DFT results

Calculations on CeNaTeSe in R3m with r²SCAN+rVV10 shifted to the HSE06 gap yield a long-wavelength limit of the optical refractive index n_∞ of 2.33, a high-frequency dielectric constant of 5.43, a n at 589 nm of 2.47, a long-wavelength Δn of 0.119, a Δn(589 nm) of 0.157 and an E_onset (direct absorption, α = 1/μm) of 2.44 eV. With r²SCAN+rVV10 shifted to the HSE06 gap, we obtain for CsLaSiSe4 in P21 a long-wavelength limit of the optical refractive index n_∞ of 2.29, a high-frequency dielectric constant of 5.26, a n at 589 nm of 2.42, a long-wavelength Δn of 0.084, a Δn(589 nm) of 0.114 and an Abbe value of 13. Calculations on GeSe in Cmcm with r²SCAN+rVV10 shifted to the HSE06 gap yield a long-wavelength limit of the optical refractive index n_∞ of 4.99, a high-frequency dielectric constant of 24.9, a n at 589 nm of 7.22, a long-wavelength Δn of 2.176, a Δn(589 nm) of 4.697 and an E_onset (direct absorption, α = 1/μm) of 1.18 eV. When GeSe (Pnma) is measured, the refractive index is 4.25 (at 589 nm). Calculations on K₃BP₂ in C2/c with r²SCAN+rVV10 shifted to the HSE06 gap yield a long-wavelength limit of the optical refractive index n_∞ of 2.15, a high-frequency dielectric constant of 4.62, a n at 589 nm of 2.38, a long-wavelength Δn of 0.637, a Δn(589 nm) of 0.964 and an E_onset (direct absorption, α = 1/μm) of 2.85 eV.